DFT results

We ran r2SCAN+D3(BJ)-ATM+SOC on C5H4N2Se2 (space group P21/m) (remark: doubtful: it includes the strain energy of another functional's geometry) and found that its E_f is 0.09 eV per atom.
When V3S4Se2 (space group P3m1) is calculated with HSE06+D3(BJ), the average volume per atom is 17.6 Å3/atom.